compound  system  method  remark  result
gaseous FeCp(SiH3)(CO)  name: carbonyl(cyclopentadienyl)(silyl)iron  r2SCAN-D4//ωB97X-D3(BJ)  not checked against measurements; a ground state's spin is unsure  adiabatic ionization energy (the cation is rearranged) 6.76 eV
gaseous MoCl(OtBu)  name: (tert-butoxo)chloromolybdenum  ωB97M-V//ωB97X-D3(BJ)  not checked against measurements  adiabatic ionization energy 7.16 eV
gaseous SO3  name: sulfur trioxide  r2SCAN-D4//ωB97X-D3(BJ)  not checked against measurements  adiabatic ionization energy 12.48 eV; vertical electron affinity 0.63 eV; anion vertical detachment energy 3.39 eV
gaseous RuI2  name: ruthenium diiodide  PBE0-D3(BJ)//ωB97X-D3(BJ)  not checked against measurements; a ground state's spin is unsure  adiabatic ionization energy 8.73 eV
gaseous GeCl4(py)  name: tetrachloro(pyridine)germanium  ωB97M-V//ωB97X-D3(BJ)  not checked against measurements; DFT may falsely share the charge between the ion's pieces  adiabatic ionization energy (the cation is in loosely held pieces) 8.92 eV
gaseous BCl2(NEtMe)  name: dichloro(ethylmethylamino)borane  r2SCAN-D4//ωB97X-D3(BJ)  not checked against measurements  adiabatic ionization energy 8.70 eV
gaseous CoF3  name: cobalt trifluoride  ωB97M-V//ωB97X-D3(BJ)  not checked against measurements; a ground state's spin is unsure  adiabatic ionization energy 13.33 eV
gaseous IrO2Cl2  name: dichlorodioxoiridium  r2SCAN-D4//ωB97X-D3(BJ)  not checked against measurements  adiabatic ionization energy 9.73 eV; vertical electron affinity 2.72 eV; adiabatic electron affinity 3.96 eV
gaseous BFI2  name: fluorodiiodoborane  ωB97M-V//ωB97X-D3(BJ)  not checked against measurements  adiabatic ionization energy (the cation is rearranged) 9.58 eV; adiabatic electron affinity 0.80 eV; anion vertical detachment energy 1.97 eV
gaseous GaMe3  name: trimethylgallium (TMGa)  ωB97M-V//ωB97X-D3(BJ)  not checked against measurements  adiabatic ionization energy 8.58 eV
gaseous IrHCl3  name: trichlorohydridoiridium  ωB97M-V//ωB97X-D3(BJ)  not checked against measurements  adiabatic ionization energy 9.27 eV; vertical electron affinity 3.20 eV; adiabatic electron affinity 3.59 eV; anion vertical detachment energy 3.81 eV
gaseous InCl2(OSiH3)  name: dichloro(siloxo)indium  PBE0-D3(BJ)//ωB97X-D3(BJ)  not checked against measurements; the ion is at best metastable  adiabatic ionization energy 9.75 eV
gaseous BHF2  name: difluoroborane  ωB97M-V//ωB97X-D3(BJ)  not checked against measurements; DFT may falsely share the charge between the ion's pieces  adiabatic ionization energy (the cation is much stretched) 12.93 eV
gaseous AlMe(StBu)  name: (tert-butanethiolato)(methyl)aluminium  ωB97M-V//ωB97X-D3(BJ)  not checked against measurements  adiabatic ionization energy 5.85 eV
gaseous BHI  name: hydridoiodoboron  r2SCAN-D4//ωB97X-D3(BJ)  -  adiabatic ionization energy 7.48 eV
gaseous SiBr2I  name: dibromoiodosilyl radical  ωB97M-V//ωB97X-D3(BJ)  -  adiabatic ionization energy 7.42 eV
gaseous BMe2I  name: iododimethylborane  r2SCAN-D4//ωB97X-D3(BJ)  -  adiabatic ionization energy 9.03 eV
gaseous thiophene  -  r2SCAN-D4//ωB97X-D3(BJ)  -  adiabatic ionization energy 8.61 eV
gaseous SiHFCl  name: chlorofluorosilyl radical  PBE0-D3(BJ)//ωB97X-D3(BJ)  -  adiabatic ionization energy 8.15 eV
gaseous RuO3F2  name: difluorotrioxoruthenium  CCSD(T)//ωB97X-D3(BJ)  not checked against measurements; spin-contaminated  adiabatic ionization energy (the cation is rearranged) 10.79 eV; vertical electron affinity 4.46 eV
gaseous [GaF3]2  name: gallium trifluoride dimer  PBE0-D3(BJ)//ωB97X-D3(BJ)  not checked against measurements  adiabatic ionization energy 13.01 eV; vertical electron affinity 1.15 eV; adiabatic electron affinity (the anion is rearranged) 2.40 eV; anion vertical detachment energy (the anion is rearranged) 5.20 eV
gaseous (CH3)2SiNH  -  ωB97M-V//ωB97X-D3(BJ)  not checked against measurements  adiabatic ionization energy 8.23 eV
gaseous GaCl2(NHtBu)  name: (tert-butylamido)dichlorogallium  PBE0-D3(BJ)//ωB97X-D3(BJ)  not checked against measurements; the ion is at best metastable  adiabatic ionization energy 8.48 eV
gaseous H2  name: hydrogen  r2SCAN-D4//ωB97X-D3(BJ)  -  adiabatic ionization energy 15.20 eV
gaseous MoCl3Br2  name: dibromotrichloromolybdenum  PBE0-D3(BJ)//ωB97X-D3(BJ)  not checked against measurements; a ground state's spin is unsure  adiabatic ionization energy 8.97 eV
gaseous ZnEt(nBu)  name: butyl(ethyl)zinc  ωB97M-V//ωB97X-D3(BJ)  not checked against measurements  adiabatic ionization energy 8.08 eV
gaseous MnOCl  name: chlorooxomanganese  B2GP-PLYP-D3(BJ)//ωB97X-D3(BJ)  not checked against measurements; a ground state's spin is unsure  adiabatic ionization energy (the cation is rearranged) 9.89 eV
gaseous CBrI2  name: bromodiiodomethyl radical  ωB97M-V//ωB97X-D3(BJ)  -  adiabatic ionization energy 7.60 eV
gaseous SeH(tBu)  name: (tert-butyl)hydridoselenium  PBE0-D3(BJ)//ωB97X-D3(BJ)  not checked against measurements  adiabatic ionization energy 8.40 eV
gaseous IrO2Br2  name: dibromodioxoiridium  ωB97M-V//ωB97X-D3(BJ)  not checked against measurements; unsure, as CCSD(T) disagrees  adiabatic ionization energy 9.67 eV; adiabatic electron affinity 4.23 eV
gaseous SiCl3CHSiCl3  -  ωB97M-V//ωB97X-D3(BJ)  not checked against measurements  adiabatic ionization energy (the cation is rearranged) 8.67 eV
gaseous SnCl3(NHMe)  name: trichloro(methylamido)tin  B2GP-PLYP-D3(BJ)//ωB97X-D3(BJ)  not checked against measurements; the ion is at best metastable  adiabatic ionization energy 8.86 eV